[DFT (r2SCAN)] Ag4LiF5 [#87]: atomic volume = 12.7 Å³ per atom